* ionizing collision of an electron with a free GeH2FCl molecule producing GeH2Cl + F⁺ + 2e: CCSD(T)//ωB97X-D3(BJ) (remark: not checked against measurements) thermochemical threshold Eth(0 K) 22.77 eV
* cubic perovskite strontium titanium oxide, Al interstitial (Al_i), using elemental reference phases for the atomic chemical potentials: r2SCAN with HSE06 band edges (remark: a lower state may be missing; not checked against measurements) defect formation energy with EF halfway between the VBM and CBM -1.27 eV, thermodynamically stable charge state at EF = E_VBM + Eg/2 3 e
* amorphous ternary oxide containing indium and zinc in a mole ratio of 1 to 3, O atom (of a hydroxyl; neighbours Zn at 1.98 Å (which has 4 O), In at 2.28 Å (5 O); H at 0.987 Å; 0.99 Å from the defect) at interstitial H (charge +1; as a hydroxyl; nearest metals Zn at 2.3 Å, In at 2.7 Å, Zn at 2.7 Å, Zn at 2.8 Å and In at 2.8 Å): r2SCAN ΔSCF (remark: a learned potential made the glass; without the cell's charged background, about 0.2 eV higher per unit of positive charge) O 1s core-level shift (CLS) from the mean O binding energy in the pristine film 1.15 eV
* CF4 adsorbed on α-quartz SiO2(0001) with 9.7 geminal silanols per nm², coverage 0.70 per nm², intact: rev-vdW-DF2//r2SCAN+rVV10 (remark: the same calculation in r2SCAN+rVV10 missed its lab check) ΔE_ads (negative means binding) -0.15 eV
* cyclo[C(CH2CH3)CH2CH2CHCH]* on Rh(211): RPBE//rev-vdW-DF2 (remark: the same calculation in rev-vdW-DF2 missed its lab check) ΔEf [CH4(g)/H2(g) reference] 6.58 eV
* amorphous InGaZnO_x (In/Ga/Zn molar ratio 4/2/3), H atom (neighbours In at 1.84 Å (which has 5 O), Ga at 1.87 Å (4 O); nearest O at 2.43 and 2.47 Å; H at 2.16 Å) at an O vacancy holding two H (charge 0; as two H on metals; the missing O was bonded to 3 In and 1 Zn; nearest metals Zn at 2.1 Å, In at 2.2 Å, In at 2.3 Å, In at 2.5 Å and Zn at 3.1 Å): HSE06 on r2SCAN geometries (remark: such values missed their lab check, which had only other elements; a learned potential made the glass; the sign means little, as η is near 1) ²H NMR quadrupolar coupling parameter C_Q 0.034 MHz, asymmetry parameter η of the electric field gradient tensor 0.96
* 4H-carborundum [P6_3mc], O interstitial complexed with a missing Si atom (O_i–v_Si), 4H host, h site of the Si sublattice, -1 charge state, spin-1/2, near-Cs symmetry: PBEsol on HSE06 geometries total spin population on the C atoms 0.85 electrons, total spin population on the O atoms 0.05 electrons, total spin population on the Si atoms 0.10 electrons
* Fe on Hf's site in free-standing monolayer 1T-HfS2: HSE06 (remark: such sites, shapes and spins missed their lab check) M_tot (spin only, q = 0) 4 μ_B, d_min(Fe–S) in charge state 0 2.37 Å, net Bader charge of Fe in the 0 charge state 1.35 e, M_tot (spin only, q = -1) 5 μ_B, d_min(Fe–S) in charge state -1 2.50 Å, net Bader charge of Fe in the -1 charge state 1.43 e
* Re2Lu [P6_3/mmc], r2SCAN-optimized geometry: r2SCAN resistivity–mean free path product for transport along a, constant-λ approximation 14.5 ×10⁻¹⁶ Ω m², ρ₀λ product along c (constant mean free path approximation) 10.2 ×10⁻¹⁶ Ω m², ρλ product (constant mean free path, from the direction-averaged conductivity) 12.7 ×10⁻¹⁶ Ω m²
* breaking of the Ge-O bond in a cluster model of GeO2, GeF3-OGe(OH)3, on reaction with HF in the aqueous phase, associative pathway, 3 additional explicit waters, etchant concentration 1 mol/L: PBE0-D3(BJ)/SMD//B3LYP-D4 (remark: this method missed its lab check) relative Gibbs energy of transition state 5 (Ge–O scission, 25 °C, separated reactants = 0) -15.2 kJ mol⁻¹, ΔG of the product complex vs. separated reactants (25 °C) -48.7 kJ mol⁻¹
* amorphous ternary oxide containing indium and gallium in a mole ratio of 1 to 1, In atom (neighbours O at 2.05, 2.06, 2.13, 2.17 and 2.20 Å; nearest metal Ga at 3.07 Å), melt-quench model no. 2, without defects: HSE06 ΔSCF on r2SCAN geometries (remark: not checked against measurements; a learned potential made the glass) In 3d core-level shift (CLS) from the mean In binding energy in the pristine film -0.13 eV
* an isolated pair of neutral B and Sr atoms, lowest electronic state found, head-on collision, by centre-of-mass energy: scalar-relativistic LDA (remark: not checked against measurements) classical turning point at 1000 eV 0.3711 Å, classical turning point at 3000 eV 0.224 Å
* third transition state in the aqueous cleavage of the Si-H bond of Si(AsH2)(SiH3)(OH)-H (a cluster model of silicon with arsenic) by OH⁻, 3 further explicit waters, etchant at 1 mol/L, associative path; at this point: H transfer: ωB97M-V/SMD//B3LYP-D4 IAO partial charge of the central Si 1.17 e, partial charge on the leaving hydrogen from intrinsic atomic orbital analysis -0.49 e
* a regular Al-O bond near the interface of Al2O3 on cation-terminated In0.5Ga0.5As(001), 1.3 Å into the amorphous Al2O3 from interface 1, the upper cation-terminated (001) face of In0.5Ga0.5As against Al2O3, total charge 0, reaction: among the atoms of Al-O + H2, a step that breaks Ga-O, O-Al, O-Al and H-H and forms Ga-H, In-O and O-H: r2SCAN (remark: one path at one site in one model; not checked against measurements) relative energy of the final state (zero: separated neutral site and H2 gas molecule) 1.32 eV
* amorphous InGaZnO_x (In/Ga/Zn molar ratio 5/1/3), In atom (bonded to 5 O; 3.67 Å from the defect) at an O vacancy holding one H (charge +1; as H on metal; the missing O was bonded to 3 In and 1 Zn; nearest metals In at 2.0 Å, In at 2.2 Å, Zn at 2.2 Å, In at 2.7 Å and In at 3.5 Å): r2SCAN (remark: not checked against measurements; a learned potential made the glass; without the cell's charged background, about 0.2 eV higher per unit of positive charge; with the core hole its sign may differ) initial-state In 1s core-level binding energy shift relative to the In average in the defect-free film -0.26 eV, initial-state contribution to the In 1s binding energy shift, referenced to the same atom with no defect present -0.07 eV
* H/Ge(111), reaction SiH3(g) + H* → SiH4(g) (abstraction by a radical) at a surface Ge atom, surface cell area 1.25 nm²: HSE06-D3(BJ)//r2SCAN+rVV10 (remark: not checked against measurements; other bonds change too) energy of adsorption before reaction, with negative values for bound states -0.35 eV